DFT results

r²SCAN+D3(BJ) gives XeF4 [I4/m] an electron effective mass of 2.04 m_e.

vdW-DF-cx predicts that MgZn5S4Te2 [R3] has an electron effective mass of 0.19 m_e.

DFT (PBEsol) predicts that ferroelectric lithium tantalate [R3c] (remark: doubtful) has an electron effective mass of 0.94 m_e.

DFT (PBEsol) predicts that wurtzite CdSe [P63mc] (+2.4% uniaxial strain along [1-100]) has an electron effective mass of 0.05 m_e. When unstrained CdSe (P63mc) is measured, the electron mass is 0.13 m_e (mean value).

TASK gives B6NP5 [Pmm2] an electron effective mass of 0.33 m_e.

TASK predicts that Na2MgGeS4 [I-42m] has an electron effective mass of 0.72 m_e.

HISS predicts that α-oxygen (O) (at 4.5 GPa) has an electron effective mass of 1.37 m_e.

r2SCAN meta-GGA predicts that Al7N2P2As3 [Cm] (remark: doubtful) has an electron effective mass of 0.32 m_e.